Calculated properties

We ran r2SCAN on the (111) surface of NiRhGe2 (Pmc21) (no spin) and found that its surface energy γ is 1.60 J m⁻².
We ran r2SCAN on the (101) surface of MgAgAl (Amm2) and found that its surface energy γ is 0.99 J m⁻².
We ran r2SCAN on the (111) surface of B4PF9 (Pnma) and found that its surface energy γ is 0.05 J m⁻².
When a (2 1 1)-oriented surface of Fe₆Ga₂B (Fm3̄m) is calculated with r2SCAN, the surface energy γ is 1.88 J m⁻².
We ran PBEsol on a (0 0 1)-oriented surface of ZrGeSb (P4/nmm) and found that its surface energy γ is 0.99 J m⁻².
We ran r2SCAN on a (1 0 0)-oriented surface of Mg₄TeSe₂S (P4̄m2) and found that its surface energy γ is 0.50 J m⁻².
We ran r2SCAN on a (3 1 0)-oriented surface of Hf₄VN₄ (I4/m) and found that its surface energy γ is 1.70 J m⁻².
We ran r2SCAN on a (1 1 2)-oriented surface of Ni₂Se (P4/nmm) (spin-restricted) (remark: perhaps lowered by a distortion) and found that its surface energy γ is 0.18 J m⁻².